First-principles data

## H interstitial near the Ge(001) interface with Al₂O₃, 7.0 Å into the Ge from interface 2, lower (001) face of Ge against Al₂O₃, bonded to 2 Ge at charge +1 and to 1 Ge at charge -1
TASK results
remark: one site in one model; a metastable level in HSE06; the same calculation in HSE06 missed its lab check
Et − Ev (+1/0), Ge: 0.50 eV
Et − Ev (0/-1), Ge: 0.11 eV